Task: estimate the r²SCAN result for an O atom (bonded to 3 Ga; 3.79 Å from the defect) at an O vacancy holding one H (charge -1; as H on metal; the missing O was bonded to 1 In and 2 Ga; nearest metals Ga at 1.6 Å, In at 1.7 Å, Ga at 2.1 Å, Ga at 3.2 Å and Ga at 3.8 Å) in amorphous indium-gallium oxide (1:2 In:Ga) (remark: such values missed their lab check; a learned potential made the glass; metals trap two of the electrons, and in HSE06 such forms are almost never as stable as charge +1).
Answer: ¹⁷O quadrupolar coupling constant C_Q 6.60 MHz and asymmetry ηQ of the quadrupole coupling tensor 0.25

Q: What does LAK on r2SCAN geometries give for an O atom (bonded to 2 In and 1 Ga; to 3 In and 1 Ga without the defect; 3.40 Å from the defect) at an O vacancy with one H 6.8 Å away (charge +1; as H on metal; the missing O was bonded to 2 In, 1 Ga and 1 Zn; the metals nearest to the vacant site are Zn at 1.9 Å, In at 1.9 Å, Ga at 2.3 Å, In at 2.5 Å and In at 3.4 Å) in amorphous multicomponent oxide with In, Ga and Zn cations in a mole ratio of 3:2:1 (remark: such values missed their lab check; a learned potential made the glass; includes a lasting rearrangement of the glass)?
A: The ¹⁷O quadrupolar coupling constant C_Q is 4.41 MHz.

Q: What does r²SCAN give for an O atom (bonded to 2 Ga and 2 Zn; 3.23 Å from the defect) at interstitial H (charge -1; as H on metal; nearest metals Zn at 1.7 Å, Zn at 1.7 Å, Zn at 3.2 Å, Ga at 3.3 Å and Ga at 3.3 Å) in amorphous Ga-Zn oxide (Ga:Zn = 1:1) (remark: such values missed their lab check; a learned potential made the glass; usually not the lowest form at this charge)?
A: The ¹⁷O quadrupolar coupling constant C_Q is -2.61 MHz and the asymmetry ηQ of the quadrupole coupling tensor is 0.22.

Task: estimate the r2SCAN with semicore states result for an O atom (bonded to 2 In and 2 Ga at 1.85 to 2.50 Å) in amorphous In-Ga-Zn oxide (In:Ga:Zn = 2:1:3) (defect-free, quenched sample 6) (remark: such values missed their lab check; a learned potential made the glass; the sign means little, as η is near 1).
Answer: ¹⁷O quadrupolar coupling constant C_Q -3.52 MHz

Q: What does r²SCAN give for an O atom (bonded to 2 In and 2 Ga; 2.89 Å from the defect) at interstitial H (charge +1; as a hydroxyl; nearest metals Ga at 2.4 Å, Ga at 2.5 Å, In at 2.7 Å, Ga at 2.9 Å and Ga at 3.0 Å) in amorphous In-Ga-Zn oxide (In:Ga:Zn = 2:3:1) (remark: such values missed their lab check; a learned potential made the glass)?
A: The ¹⁷O quadrupolar coupling constant C_Q is 3.14 MHz and the asymmetry ηQ of the quadrupole coupling tensor is 0.35.

Q: What does LAK on r2SCAN geometries give for an O atom (bonded to 1 In and 2 Ga; to 3 Ga without the defect; 3.51 Å from the defect) at interstitial H (charge -1; as H on metal; nearest metals Ga at 1.5 Å, Ga at 2.7 Å, Ga at 2.9 Å, In at 3.2 Å and Ga at 3.3 Å) in amorphous indium-gallium oxide (1:5 In:Ga) (remark: such values missed their lab check; a learned potential made the glass; usually not the lowest form at this charge; includes a lasting rearrangement of the glass)?
A: The ¹⁷O quadrupolar coupling constant C_Q is 6.02 MHz.

Task: estimate the r2SCAN with semicore states result for an O atom (bonded to 2 In and 1 Ga at 1.89 to 2.10 Å) in amorphous multicomponent oxide with In, Ga and Zn cations in a mole ratio of 4:1:1 (sample 6, generated by quenching, no defect introduced) (remark: such values missed their lab check; a learned potential made the glass).
Answer: ¹⁷O quadrupolar coupling constant C_Q 2.41 MHz

Task: estimate the HSE06 on r2SCAN geometries result for an O atom (bonded to 2 In and 2 Zn; 3.39 Å from the defect) at interstitial H (charge +1; as a hydroxyl; nearest metals Zn at 2.4 Å, Zn at 2.5 Å, Zn at 2.5 Å, In at 2.6 Å and Zn at 2.6 Å) in amorphous In-Zn oxide (In:Zn = 1:2) (remark: such values missed their lab check; a learned potential made the glass).
Answer: ¹⁷O quadrupolar coupling constant C_Q 2.27 MHz

Task: estimate the LAK on r2SCAN geometries result for an O atom (bonded to 2 In and 1 Zn; 3.46 Å from the defect) at an O vacancy (charge +2; the missing O was bonded to 4 In; nearest metals In at 2.4 Å, In at 2.5 Å, In at 2.5 Å, In at 2.7 Å and Zn at 3.5 Å) in amorphous In-Zn oxide (In:Zn = 2:1) (remark: such values missed their lab check; a learned potential made the glass).
Answer: ¹⁷O quadrupolar coupling constant C_Q 4.87 MHz

Q: What does LAK on r2SCAN geometries give for an O atom (bonded to 3 In at 2.04 to 2.23 Å) in amorphous multicomponent oxide with In, Ga and Zn cations in a mole ratio of 10:1:1 (sample 7, generated by quenching, no defect introduced) (remark: such values missed their lab check; a learned potential made the glass)?
A: The ¹⁷O quadrupolar coupling constant C_Q is 5.23 MHz.

Task: estimate the r²SCAN result for an O atom (bonded to 2 Ga; 3.61 Å from the defect) at interstitial H (charge -1; as H on metal; nearest metals Zn at 1.6 Å, Ga at 1.8 Å, Ga at 2.9 Å, Zn at 3.1 Å and Zn at 3.2 Å) in amorphous gallium-zinc oxide (2:1 Ga:Zn) (remark: such values missed their lab check; a learned potential made the glass; usually not the lowest form at this charge).
Answer: ¹⁷O quadrupolar coupling constant C_Q -6.74 MHz and asymmetry ηQ of the quadrupole coupling tensor 0.41

Q: What does r²SCAN give for an O atom (bonded to 3 Ga; 2.64 Å from the defect) at an O vacancy holding one H (charge +1; as H on metal; the missing O was bonded to 2 Ga and 1 Zn; nearest metals Ga at 1.7 Å, Zn at 2.0 Å, Ga at 2.5 Å, Ga at 2.8 Å and Ga at 3.2 Å) in amorphous gallium-zinc oxide (5:1 Ga:Zn) (remark: such values missed their lab check; a learned potential made the glass)?
A: The ¹⁷O quadrupolar coupling constant C_Q is 6.25 MHz and the asymmetry ηQ of the quadrupole coupling tensor is 0.57.

Q: What does r²SCAN give for an O atom (bonded to 1 In and 3 Zn; 3.08 Å from the defect) at interstitial H (charge -1; as a hydroxyl; nearest metals In at 2.6 Å, Zn at 2.6 Å, In at 2.6 Å, In at 2.9 Å and Zn at 2.9 Å) in amorphous indium-zinc oxide (1:1 In:Zn) (remark: such values missed their lab check; a learned potential made the glass; metals trap two of the electrons, and in HSE06 such forms are almost never as stable as charge +1; includes a lasting rearrangement of the glass)?
A: The ¹⁷O quadrupolar coupling constant C_Q is 2.34 MHz and the asymmetry ηQ of the quadrupole coupling tensor is 0.70.

Q: What does r2SCAN with semicore states give for an O atom (bonded to 3 In at 2.04 to 2.21 Å) in amorphous In-Ga oxide (In:Ga = 3:1) (defect-free, quenched sample 8) (remark: such values missed their lab check; a learned potential made the glass)?
A: The ¹⁷O quadrupolar coupling constant C_Q is 5.14 MHz.

Q: What does r²SCAN give for an O atom (bonded to 1 In, 1 Ga and 1 Zn; 2.98 Å from the defect) at interstitial H (charge -1; as H on metal; nearest metals Ga at 1.6 Å, In at 2.2 Å, Zn at 2.6 Å, Zn at 2.7 Å and Ga at 3.6 Å) in amorphous multicomponent oxide with In, Ga and Zn cations in a mole ratio of 1:1:2 (remark: such values missed their lab check; a learned potential made the glass; usually not the lowest form at this charge; includes a lasting rearrangement of the glass)?
A: The ¹⁷O quadrupolar coupling constant C_Q is 5.83 MHz and the asymmetry ηQ of the quadrupole coupling tensor is 0.63.

Q: What does LAK on r2SCAN geometries give for an O atom (bonded to 2 Ga and 1 Zn; 2.94 Å from the defect) at an O vacancy holding one H (charge -1; as H on metal; the missing O was bonded to 1 In, 2 Ga and 1 Zn; nearest metals Zn at 2.1 Å, In at 2.2 Å, Ga at 2.2 Å, Ga at 2.8 Å and Zn at 3.1 Å) in amorphous multicomponent oxide with In, Ga and Zn cations in a mole ratio of 1:4:1 (remark: such values missed their lab check; a learned potential made the glass; it may ionize in a larger cell; metals trap two of the electrons, and in HSE06 such forms are almost never as stable as charge +1)?
A: The ¹⁷O quadrupolar coupling constant C_Q is 4.50 MHz.

Q: What does LAK on r2SCAN geometries give for an O atom (bonded to 2 In and 1 Zn; 3.87 Å from the defect) at an O vacancy with one H 3.2 Å away (charge -1; as H on metal; the missing O was bonded to 1 In, 1 Ga and 1 Zn; the metals nearest to the vacant site are In at 1.7 Å, In at 2.0 Å, In at 2.3 Å, Zn at 2.3 Å and Zn at 3.7 Å) in amorphous multicomponent oxide with In, Ga and Zn cations in a mole ratio of 5:1:6 (remark: such values missed their lab check; a learned potential made the glass; the structure isn't a minimum in HSE06; metals trap two of the electrons, and in HSE06 such forms are almost never as stable as charge +1)?
A: The ¹⁷O quadrupolar coupling constant C_Q is 5.01 MHz.

Task: estimate the r2SCAN with semicore states result for an O atom (bonded to 4 In at 2.16 to 2.29 Å) in amorphous indium-zinc oxide (5:1 In:Zn) (sample 4, generated by quenching, no defect introduced) (remark: such values missed their lab check; a learned potential made the glass).
Answer: ¹⁷O quadrupolar coupling constant C_Q 2.36 MHz

Q: What does LAK on r2SCAN geometries give for an O atom (of a hydroxyl; neighbours Ga at 1.83 Å (which has 4 O), Zn at 1.92 Å (4 O); H at 0.981 Å; 0.98 Å from the defect) at interstitial H (charge +1; as a hydroxyl; nearest metals Ga at 2.4 Å, Zn at 2.6 Å, Ga at 2.7 Å, Ga at 2.9 Å and Zn at 3.0 Å) in amorphous In-Ga-Zn oxide (In:Ga:Zn = 1:3:2) (remark: such values missed their lab check; a learned potential made the glass)?
A: The ¹⁷O quadrupolar coupling constant C_Q is 6.56 MHz and the asymmetry ηQ of the quadrupole coupling tensor is 0.89.

Q: What does LAK on r2SCAN geometries give for an O atom (bonded to 2 In and 2 Zn; 3.05 Å from the defect) at an O vacancy holding two H (charge +2; as one H on metal and a hydroxyl; the missing O was bonded to 2 In, 1 Ga and 1 Zn; nearest metals In at 2.2 Å, Zn at 2.2 Å, In at 2.3 Å, Ga at 2.3 Å and In at 3.4 Å) in amorphous multicomponent oxide with In, Ga and Zn cations in a mole ratio of 5:1:3 (remark: such values missed their lab check; a learned potential made the glass)?
A: The ¹⁷O quadrupolar coupling constant C_Q is 3.20 MHz.

Q: What does HSE06 on r2SCAN geometries give for an O atom (bonded to 2 In and 1 Ga; 2.86 Å from the defect) at an O vacancy (charge +2; the missing O was bonded to 2 In and 1 Ga; nearest metals In at 2.1 Å, In at 2.7 Å, Ga at 3.0 Å, Ga at 3.0 Å and Ga at 3.2 Å) in amorphous indium-gallium oxide (1:1 In:Ga) (remark: such values missed their lab check; a learned potential made the glass; includes a lasting rearrangement of the glass)?
A: The ¹⁷O quadrupolar coupling constant C_Q is 6.09 MHz.

Q: What does r²SCAN give for an O atom (bonded to 2 In and 2 Ga; 2.38 Å from the defect) at interstitial H (charge -1; as H on metal; nearest metals Ga at 1.7 Å, In at 2.2 Å, In at 2.8 Å, Ga at 2.9 Å and Ga at 3.1 Å) in amorphous In-Ga oxide (In:Ga = 2:1) (remark: such values missed their lab check; a learned potential made the glass; the structure isn't a minimum in HSE06; usually not the lowest form at this charge)?
A: The ¹⁷O quadrupolar coupling constant C_Q is -2.82 MHz and the asymmetry ηQ of the quadrupole coupling tensor is 0.69.

Task: estimate the r²SCAN result for an O atom (bonded to 3 Ga; 3.39 Å from the defect) at interstitial H (charge -1; as a hydroxyl; nearest metals Ga at 2.4 Å, Ga at 2.6 Å, Ga at 2.8 Å, Ga at 2.8 Å and Ga at 2.9 Å) in amorphous Ga2O3 (remark: such values missed their lab check; a learned potential made the glass; metals trap two of the electrons).
Answer: ¹⁷O quadrupolar coupling constant C_Q 5.78 MHz and asymmetry ηQ of the quadrupole coupling tensor 0.61

Q: What does r²SCAN give for an O atom (bonded to 1 Ga and 3 Zn; 3.24 Å from the defect) at an O vacancy (charge 0; the missing O was bonded to 2 Ga and 2 Zn; nearest metals Ga at 1.5 Å, Zn at 1.5 Å, Ga at 1.9 Å, Zn at 2.9 Å and Ga at 3.5 Å) in amorphous gallium-zinc oxide (1:2 Ga:Zn) (remark: such values missed their lab check; a learned potential made the glass)?
A: The ¹⁷O quadrupolar coupling constant C_Q is 2.79 MHz and the asymmetry ηQ of the quadrupole coupling tensor is 0.33.

Task: estimate the r²SCAN result for an O atom (bonded to 2 Ga and 2 Zn; 3.45 Å from the defect) at an O vacancy holding two H (charge +2; as one H on metal and a hydroxyl; the missing O was bonded to 2 In and 1 Zn; nearest metals In at 1.8 Å, Zn at 2.5 Å, Zn at 2.7 Å, In at 2.8 Å and Zn at 3.2 Å) in amorphous multicomponent oxide with In, Ga and Zn cations in a mole ratio of 2:1:2 (remark: such values missed their lab check; a learned potential made the glass; the structure isn't a minimum in HSE06; includes a lasting rearrangement of the glass).
Answer: ¹⁷O quadrupolar coupling constant C_Q -3.23 MHz and asymmetry ηQ of the quadrupole coupling tensor 0.81